DFT (r2SCAN) run on CoIrAl2 [P4/mmm] finished: dNN(Co–Al) = 2.54 Å, dNN(Ir–Al) = 2.54 Å
DFT (r2SCAN) run on Sr2Pt4GeSb3 [P-4m2] finished: dNN(Pt–Ge) = 2.62 Å, dNN(Pt–Sb) = 2.62 Å, dNN(Sr–Ge) = 3.49 Å
DFT (r2SCAN) run on monoclinic BiMgS2Br [C2/m, #12] finished: dNN(Mg–S) = 2.55 Å, dNN(Bi–S) = 2.59 Å, dNN(Mg–Br) = 2.68 Å
DFT (r2SCAN) run on tetragonal Ti4Ag3 [I4/mmm, #139] finished: nearest-neighbour Ti–Ti distance = 2.79 Å, nearest-neighbour Ag–Ag distance = 2.90 Å
DFT (r2SCAN) run on monoclinic TbYO2(O2) [Cm, #8] finished: nearest-neighbour O–O distance = 1.48 Å, dNN(Tb–O) = 2.25 Å, dNN(Y–O) = 2.25 Å
DFT (r2SCAN) run on tetragonal ZnGaAl [I4mm, #107] finished: dNN(Zn–Al) = 2.75 Å, dNN(Zn–Ga) = 2.82 Å
r2SCAN+U run on monoclinic chromium orthovanadate [P21, #4] finished: dNN(V–O) = 1.72 Å, dNN(Cr–O) = 1.94 Å
r2SCAN+rVV10 run on tetragonal Rb2AgPuCl6 [I4/m, #87] finished: dNN(Ag–Cl) = 2.67 Å, dNN(Pu–Cl) = 2.70 Å, dNN(Rb–Cl) = 3.34 Å
DFT (r2SCAN) run on orthorhombic CsLiCeO3 [Cmcm, #63] finished: dNN(Li–O) = 1.92 Å, dNN(Ce–O) = 2.27 Å, dNN(Cs–O) = 3.22 Å
DFT (r2SCAN) run on CaSc4In5 [P4/mmm] finished: dNN(Sc–In) = 3.08 Å, dNN(Ca–In) = 3.30 Å
DFT (r2SCAN) run on orthorhombic LaY2Pd [Pnma, #62] finished: dNN(La–Pd) = 2.86 Å, dNN(Y–Pd) = 2.88 Å
r2SCAN+rVV10 run on cubic MgAgBi [F-43m, #216] finished: dNN(Ag–Bi) = 2.88 Å, dNN(Mg–Ag) = 2.88 Å
DFT (r2SCAN) run on tetragonal Sr3Ta5O15 [P4/mbm, #127] finished: dNN(Ta–O) = 1.97 Å, dNN(Sr–O) = 2.71 Å
DFT (r2SCAN) run on tetragonal SrLaIn2 [P4/mmm, #123] finished: dNN(La–In) = 3.47 Å, dNN(Sr–In) = 3.47 Å
DFT (r2SCAN) run on tetragonal Sr5In2Bi [I4/mcm, #140] finished: nearest-neighbour In–In distance = 2.93 Å, dNN(Sr–In) = 3.45 Å, dNN(Sr–Bi) = 3.70 Å
r2SCAN+rVV10 run on RbInAl2Br8 [R-3] finished: dNN(Al–Br) = 2.30 Å, dNN(In–Br) = 3.32 Å, dNN(Rb–Br) = 3.63 Å
DFT (r2SCAN) run on hexagonal ScAu2Al [P63/mmc, #194] finished: dNN(Au–Al) = 2.66 Å, dNN(Sc–Au) = 2.91 Å
DFT (r2SCAN) run on InHfS2 [R-3m] finished: dNN(Hf–S) = 2.54 Å, dNN(In–S) = 2.99 Å
r2SCAN+rVV10 run on hexagonal vanadium diselenide [P-6m2, #187] finished: dNN(V–Se) = 2.49 Å
r2SCAN+rVV10 run on rhombohedral Sr2BiI [R-3m, #166] finished: dNN(Sr–Bi) = 3.29 Å, dNN(Sr–I) = 3.58 Å
DFT (r2SCAN) run on orthorhombic Ba3Mg4Ag4 [Immm, #71] finished: dNN(Mg–Ag) = 2.91 Å, dNN(Ba–Ag) = 3.43 Å
DFT (r2SCAN) run on orthorhombic Sc2VRu3 [Cmmm, #65] finished: dNN(V–Ru) = 2.57 Å, dNN(Sc–Ru) = 2.66 Å
DFT (r2SCAN) run on monoclinic Ca2TeO5 [C2/c, #15] finished: dNN(Te–O) = 1.89 Å, dNN(Ca–O) = 2.33 Å
r2SCAN+rVV10 run on CsSbTe2 [P21/c] finished: dNN(Sb–Te) = 2.78 Å, dNN(Cs–Te) = 3.84 Å